Formula; Case; Theory; Remark; Result
amorphous indium-gallium oxide (1:1 In:Ga); "O atom (bonded to 1 In and 2 Ga; 3.43 Å from the defect) at interstitial H (charge -1; as H on metal; nearest metals In at 1.7 Å, Ga at 2.7 Å, In at 2.8 Å, Ga at 2.8 Å and Ga at 3.4 Å)"; DFT (r2SCAN); "such values missed their lab check; a learned potential made the glass; usually not the lowest form at this charge"; "¹⁷O quadrupolar coupling constant C_Q 6.38 MHz; quadrupolar asymmetry parameter η_Q 0.22"
a-InGaZnO4 cooled at a rate of 3 × 10¹² K/s; "O atom (bonded to 1 Ga and 2 Zn; 3.61 Å from the defect) at an O vacancy holding one H (charge +1; as H on metal; the missing O was bonded to 2 In and 2 Zn; nearest metals Zn at 1.9 Å, In at 2.0 Å, Zn at 2.3 Å, In at 2.4 Å and Ga at 3.4 Å)"; DFT (r2SCAN); "such values missed their lab check; a learned potential made the glass"; "¹⁷O quadrupolar coupling constant C_Q 5.05 MHz; quadrupolar asymmetry parameter η_Q 0.43"
Ga2O3 with an amorphous structure; "O atom (bonded to 3 Ga; 3.70 Å from the defect) at an O vacancy with one H 2.4 Å away (charge -1; as H on metal; the missing O was bonded to 4 Ga; the metals nearest to the vacant site are Ga at 1.2 Å, Ga at 1.5 Å, Ga at 3.2 Å, Ga at 3.4 Å and Ga at 3.4 Å)"; LAK on r2SCAN geometries; "such values missed their lab check; a learned potential made the glass; metals trap two of the electrons"; ¹⁷O quadrupolar coupling constant C_Q 5.21 MHz
amorphous gallium-zinc oxide (1:5 Ga:Zn); "O atom (bonded to 4 Zn; 3.96 Å from the defect) at an O vacancy holding one H (charge +1; as H on metal; the missing O was bonded to 4 Zn; nearest metals Zn at 1.6 Å, Zn at 2.0 Å, Zn at 2.1 Å, Zn at 2.9 Å and Zn at 3.5 Å)"; DFT (r2SCAN); "such values missed their lab check; a learned potential made the glass"; "¹⁷O quadrupolar coupling constant C_Q -2.41 MHz; quadrupolar asymmetry parameter η_Q 0.73"
amorphous In-Ga-Zn oxide (In:Ga:Zn = 1:1:2); "O atom (bonded to 2 In and 2 Zn; 3.75 Å from the defect) at interstitial H (charge -1; as a hydroxyl; nearest metals Ga at 2.3 Å, Ga at 2.4 Å, In at 2.8 Å, In at 2.8 Å and Zn at 2.9 Å)"; HSE06 on r2SCAN geometries; "such values missed their lab check; a learned potential made the glass; it may ionize in a larger cell; metals trap two of the electrons, and in HSE06 such forms are almost never as stable as charge +1; includes a lasting rearrangement of the glass"; ¹⁷O quadrupolar coupling constant C_Q 2.78 MHz
amorphous In-Ga oxide (In:Ga = 3:1); O atom (bonded to 4 In at 2.10 to 2.46 Å), defect-free, quenched sample 5; DFT (r2SCAN); "such values missed their lab check; a learned potential made the glass"; "¹⁷O quadrupolar coupling constant C_Q -2.13 MHz; quadrupolar asymmetry parameter η_Q 0.58"
a-In–Ga–Zn–O with cation ratio In:Ga:Zn = 3:1:1; "O atom (bonded to 2 In and 2 Ga; to 2 In and 1 Ga without the defect; 2.86 Å from the defect) at interstitial H (charge -1; as H on metal; nearest metals Zn at 1.6 Å, In at 1.9 Å, In at 3.0 Å, In at 3.4 Å and In at 3.5 Å)"; DFT (r2SCAN); "such values missed their lab check; a learned potential made the glass; usually not the lowest form at this charge"; "¹⁷O quadrupolar coupling constant C_Q 3.13 MHz; quadrupolar asymmetry parameter η_Q 0.57"
a-In–Ga–Zn–O with cation ratio In:Ga:Zn = 3:2:1; "O atom (bonded to 2 In and 2 Zn; 2.51 Å from the defect) at interstitial H (charge -1; as H on metal; nearest metals Zn at 1.8 Å, In at 1.9 Å, Ga at 2.6 Å, Ga at 3.0 Å and In at 3.0 Å)"; HSE06 on r2SCAN geometries; "such values missed their lab check; a learned potential made the glass; usually not the lowest form at this charge"; ¹⁷O quadrupolar coupling constant C_Q -2.65 MHz
amorphous gallium-zinc oxide (1:2 Ga:Zn); "O atom (bonded to 2 Ga and 1 Zn; 2.98 Å from the defect) at an O vacancy with one H 4.0 Å away (charge -1; as H on metal; the missing O was bonded to 1 Ga and 2 Zn; the metals nearest to the vacant site are Zn at 1.4 Å, Zn at 1.7 Å, Ga at 2.1 Å, Ga at 3.1 Å and Zn at 3.2 Å)"; LAK on r2SCAN geometries; "such values missed their lab check; a learned potential made the glass; metals trap two of the electrons, and in HSE06 such forms are almost never as stable as charge +1"; ¹⁷O quadrupolar coupling constant C_Q 4.44 MHz
a-In–Ga–Zn–O with cation ratio In:Ga:Zn = 1:1:4; "O atom (bonded to 1 In, 1 Ga and 1 Zn; 2.76 Å from the defect) at interstitial H (charge +1; as a hydroxyl; nearest metals Zn at 2.4 Å, Ga at 2.4 Å, Zn at 2.6 Å, In at 2.7 Å and Ga at 3.3 Å)"; LAK on r2SCAN geometries; "such values missed their lab check; a learned potential made the glass; includes a lasting rearrangement of the glass"; ¹⁷O quadrupolar coupling constant C_Q 5.15 MHz
a-In–Ga–Zn–O with cation ratio In:Ga:Zn = 2:1:3; "O atom (bonded to 2 In, 1 Ga and 1 Zn; 3.87 Å from the defect) at interstitial H (charge -1; as H on metal; nearest metals In at 1.9 Å, In at 2.5 Å, In at 2.5 Å, Zn at 2.5 Å and Ga at 2.7 Å)"; DFT (r2SCAN); "such values missed their lab check; a learned potential made the glass; usually not the lowest form at this charge"; "¹⁷O quadrupolar coupling constant C_Q 3.33 MHz; quadrupolar asymmetry parameter η_Q 0.65"
In2O3 with an amorphous structure; "O atom (of a hydroxyl; neighbours In at 2.14 Å (which has 5 O), In at 2.27 Å (6 O), In at 2.42 Å (6 O); H at 1.015 Å; 1.02 Å from the defect) at interstitial H (charge +1; as a hydroxyl; nearest metals In at 2.5 Å, In at 2.6 Å, In at 2.7 Å, In at 2.8 Å and In at 2.9 Å)"; HSE06 on r2SCAN geometries; "such values missed their lab check; a learned potential made the glass"; "¹⁷O quadrupolar coupling constant C_Q -3.52 MHz; quadrupolar asymmetry parameter η_Q 0.35"